DFT results

We ran RPBE on Ca2IrAs(001) surface (Amm2) (remark: relaxed again to an a axis 16% longer than its try's) and found that its DFT (RPBE) adsorption energy for C* is 1.33 eV.
We ran r²SCAN on Rb2TiO3 (C2/c) and found that its B_0 is 29 GPa.
We ran r2SCANh on BeGeN2 (Pna21) and found that its ΔE_f is -0.78 eV atom⁻¹.
We ran r²SCAN on the (001) surface of AgCu2VTe4 (P-42m) and found that its surface energy γ is 0.34 J m-2.
When SnO2(111) surface (P21/c) is calculated with r2SCAN+rVV10, the surface energy γ is 1.67 J m-2.
When V2CH2 (C2/m) is calculated with r²SCAN, the magnetic moment per atom is 0.00 μB/atom.
When InAlTeO6 (P-31c) is calculated with r2SCAN+rVV10, averaged at 300 K, the mean hole effective mass m_h* is 7.10 m₀.
When Mn9Fe11Ge12 (C2/m) is calculated with r²SCAN, the magnetic moment per atom is 0.66 μB/atom.
When Fe9GaGe2 (P63/mmc) is calculated with r²SCAN, the magnetic moment per atom is 1.90 μB/atom.
When Zn4InAsSe4 (P1) is calculated with r2SCAN+rVV10, the cell volume per atom is 23.6 Å³ per atom.
We ran r²SCAN on Zn4Fe2Al3Ta3N12 (Pc) and found that its magnetic moment per atom is 0.00 μB/atom.
We ran r²SCAN on Sc2Th3N6 (R-3c) and found that its magnetic moment per atom is 0.00 μB/atom.
We ran r2SCAN+rVV10 on CuHgZnBeAlTe5(101) surface (C2) and found that its surface energy γ is 0.46 J m-2.
We ran HSE06 on Sr3GeO5 (P4/ncc) and found that its computed direct band gap is 4.63 eV.
We ran r2SCAN+rVV10 on Th4Si3Bi (R-3m) and found that its magnetic moment per atom is 0.00 μB/atom.
When Hf2Pt2AlSb (P-4m2) is calculated with r²SCAN, the B_0 is 156 GPa.
We ran HSE06 on RbCaAgSnO4 (P21/m) and found that its computed band gap is 2.56 eV.
When PbCu12Cd6Ge5Te24 (C2) is calculated with HSEsol, the computed band gap is 0.52 eV.
When Sc3Co2Si3 (Cmcm) is calculated with r²SCAN (remark: the magnetic order is undecided), the magnetic moment per atom is 0.00 μB/atom.
When Hf3TiPoTe (P4mm) is calculated with r2SCAN+D4 (remark: the magnetic order is undecided), the maximum on-site magnetic moment is 0.11 μB, the J_s is 0.00 T, the magnitude of the spin polarization at the Fermi level is 6 % and the lowest energy among non-FM spin configurations, referenced to FM is -1 meV per magnetic atom.
When Mo12FeSi3 (Pmmm) is calculated with r²SCAN, the cell volume per atom is 14.6 Å³ per atom.
When CaNb2O4 (Pbcm) is calculated with r²SCAN, the mass per unit volume is 5.47 g/cm3 and the cohesive energy of the solid is 6.67 eV atom⁻¹.
We ran r2SCAN+U on CuBeAlO4(210) surface (Pnma) and found that its surface energy γ is 1.72 J m-2.
We ran r²SCAN on YHfGe(001) surface (P4/nmm) and found that its work function is 2.81 eV.